First-principles data

clean (111) surface of copper, reaction [C4H9S]* + Hf(NMe2)4 → NMe2* + [C4H9S]Hf(NMe2)3* (Hf(NMe2)4 = tetrakis(dimethylamido)hafnium) at a full inhibitor layer of diethyl sulfide (bound by Et2S → C4H9S* + ½ H2; 2.7 per nm²), lateral cell area 1.48 nm², under 10 Pa of gas by transition-state theory on rev-vdW-DF2//r²SCAN+rVV10 (remark: not checked against measurements; with estimated vibrations) => log10[k(250 °C)/s⁻¹] for the adsorbed precursor state reacting -10.4
bare Ru(0001), reaction [CH3S]* + HfCp(NMe2)3 → NMe2* + [CH3S]Hf(C5H5)(NMe2)2 (HfCp(NMe2)3 = (cyclopentadienyl)tris(dimethylamido)hafnium) at a full inhibitor layer of methanethiol (bound by MeSH → CH3S* + ½ H2; 6.3 per nm²), 1.57 nm² cell, gas at 10 Pa by transition-state theory on optB88-vdW//r²SCAN+rVV10 (remark: not checked against measurements; from a constrained structure, not a true saddle; with estimated vibrations) => log10[k(250 °C)/s⁻¹] for the adsorbed precursor state reacting -22.8
clean (110) surface of molybdenum, reaction RuCpEt(CO)2 → Ru(C5H5)(CO)2* + Et* (RuCpEt(CO)2 = dicarbonyl(cyclopentadienyl)(ethyl)ruthenium), lateral cell area 1.12 nm², under 10 Pa of gas by transition-state theory on rev-vdW-DF2//r²SCAN+rVV10 (remark: this method missed its lab check on sticking probabilities; with estimated vibrations) => log10[k(250 °C)/s⁻¹] for the adsorbed precursor state reacting 8.4
amorphous SiO2 film surface with an areal OH density of 4.1/nm², reaction O-H* + Ru(PhEt)(Et-chd) → O-Ru(PhEt)(Et-chd·H)* (Ru(PhEt)(Et-chd) = (1-ethyl-1,4-cyclohexadiene)(ethylbenzene)ruthenium) at a full inhibitor layer of trimethoxy(propyl)silane (bound by Si(nPr)(OMe)3 + H* → SiC5H13O2* + CH4O; 2.8 per nm²), lateral cell area 1.45 nm², under 10 Pa of gas by transition-state theory on rev-vdW-DF2//r²SCAN+rVV10 (remark: not checked against measurements; a structure isn't fully relaxed; crowded by its periodic images; from a constrained structure, not a true saddle; one patch of a glass that a learned potential made; the slab has a lower form; with estimated vibrations) => log10[k(250 °C)/s⁻¹] for the adsorbed precursor state reacting -49.4
clean (110) surface of tungsten, reaction [C8H20NSi]* + HfCp(NMe2)3 → NMe2* + [C8H20NSi]Hf(C5H5)(NMe2)2* (HfCp(NMe2)3 = (cyclopentadienyl)tris(dimethylamido)hafnium) at a full inhibitor layer of butyl(dimethylamino)dimethylsilane (bound by SiMe2(nBu)(NMe2) → SiC8H20N* + ½ H2; 2.0 per nm²), less one molecule per cell,, lateral cell area 1.48 nm², under 10 Pa of gas by transition-state theory on rev-vdW-DF2//r²SCAN+rVV10 (remark: not checked against measurements; with estimated vibrations) => log10[k(250 °C)/s⁻¹] for the adsorbed precursor state reacting -13.2
hydroxylated monoclinic ZrO2(-111), with 4.5 bridging OH per nm², reaction C3H9Si* + H2O → C3H10OSi + H* at a full inhibitor layer of (dimethylamino)trimethylsilane (bound by SiMe3(NMe2) + H* → SiC3H9* + C2H7N; 3.0 per nm²), 1.33 nm² cell, gas at 10 Pa by transition-state theory on ωB97M-V//r²SCAN+rVV10 (remark: r2SCAN+rVV10 missed its lab check on layers' densities and losses; a lower path may exist; with estimated vibrations) => log10[k(250 °C)/s⁻¹] for the adsorbed precursor state reacting -0.7
clean (111) surface of platinum, reaction Ru(tmm)(CO)3 → C7H5O3Ru* + H* (by C-H scission; Ru(tmm)(CO)3 = tricarbonyl(trimethylenemethane)ruthenium) at a full inhibitor layer of ethanol (bound by EtOH → C2H5O* + ½ H2; 4.2 per nm²), lateral cell area 1.67 nm², under 10 Pa of gas by transition-state theory on rev-vdW-DF2//r²SCAN+rVV10 (remark: not checked against measurements; the reference layer relaxed to a lower form; with estimated vibrations) => log10[k(250 °C)/s⁻¹] for the adsorbed precursor state reacting -6.1
amorphous Al2O3 with 7.2 OH per nm², reaction O-H* + Ru(chd)(CO)3 → O-Ru(CO)3(chd·H)* (Ru(chd)(CO)3 = tricarbonyl(1,3-cyclohexadiene)ruthenium), 1.11 nm² cell, gas at 10 Pa by transition-state theory on ωB97M-V//r²SCAN+rVV10 (remark: r2SCAN+rVV10 missed its lab check on sticking probabilities; a lower path may exist; one patch of a glass that a learned potential made; the slab has a lower form; with estimated vibrations) => log10[k(250 °C)/s⁻¹] for the adsorbed precursor state reacting -4.8
amorphous Si3N4 with 4.3 NH2 and 4.3 NH per 100 Å² of surface, reaction [CHO2]* + Hf(NMe2)4 → NMe2* + [CHO2]Hf(NMe2)3 (Hf(NMe2)4 = tetrakis(dimethylamido)hafnium) at a full inhibitor layer of HCOOH (bound by HCOOH + NH2* → CHO2* + NH3; 4.3 per nm²), less one molecule per cell,, lateral cell area 1.16 nm², under 10 Pa of gas by transition-state theory on HSE06-D3(BJ)//r²SCAN+rVV10 (remark: not checked against measurements; an unconfirmed saddle; its edge-sharing tetrahedra may be unusually reactive; one patch of a glass that a learned potential made; the slab has a lower form; with estimated vibrations) => log10[k(250 °C)/s⁻¹] for the adsorbed precursor state reacting 2.1
amorphous HfO2 film surface with an areal OH density of 6.7/nm², reaction HfCl4 → HfCl3* + Cl* at a full inhibitor layer of methanesulfonic acid (bound by MeSO3H + OH* → CH3SO3* + H2O; 4.2 per nm²), less one molecule per cell,, lateral cell area 1.19 nm², under 10 Pa of gas by transition-state theory on rev-vdW-DF2//r²SCAN+rVV10 (remark: not checked against measurements; one patch of a glass that a learned potential made; the reference layer relaxed to a lower form; with estimated vibrations) => log10[k(250 °C)/s⁻¹] for the adsorbed precursor state reacting 3.1
amorphous Ta2O5 film surface with an areal OH density of 4.7/nm², reaction Ru(EtCp)(dmpd) → Ru(EtCp)* + dmpd* (Ru(EtCp)(dmpd) = (2,4-dimethylpentadienyl)(ethylcyclopentadienyl)ruthenium), lateral cell area 1.27 nm², under 10 Pa of gas by transition-state theory on rev-vdW-DF2//r²SCAN+rVV10 (remark: this method missed its lab check on sticking probabilities; a lower path may exist; one patch of a glass that a learned potential made; the slab has a lower form; with estimated vibrations) => log10[k(250 °C)/s⁻¹] for the adsorbed precursor state reacting -13.9
amorphous TiO2 film surface with an areal OH density of 4.1/nm², reaction O-[C6H11]* + HfCl4 → O-HfCl3* + [C6H11]Cl at a full inhibitor layer of 3-hexyne (bound by hexyne + H* → C6H11*; 2.7 per nm²), lateral cell area 1.46 nm², under 10 Pa of gas by transition-state theory on optB88-vdW//r²SCAN+rVV10 (remark: not checked against measurements; an unconfirmed saddle; one patch of a glass that a learned potential made; with estimated vibrations) => log10[k(250 °C)/s⁻¹] for the adsorbed precursor state reacting -6.3